Simulation summary

| Crystal | Symmetry | Method | Remark | Energy of formation [eV per atom] |
|---|---|---|---|---|
| LaBiO₂Te | I4mm | HSE06 | - | -2.04 |
| WGeO₄ | I4₁md | LDA | doubtful: it includes the strain energy of another functional's geometry | -2.04 |
| Pb₆SSe₃Te₂ | C2/m | r²SCAN | - | -0.60 |
| AlRh₆Si₄ | P6̄m2 | BLYP | - | -0.60 |
| HfCuGe | P4/nmm | r²SCAN+SOC | - | -0.54 |
| AgIn | Pmma | vdW-DF3-opt1 | - | 0.00 |
| Mg₂Cd₃S₂Te₃ | Imm2 | r²SCAN+D3(BJ)-ATM | doubtful: it includes the strain energy of another functional's geometry | -0.87 |
| Tl₂SrPbBr₆ | R3 | LDA | - | -1.43 |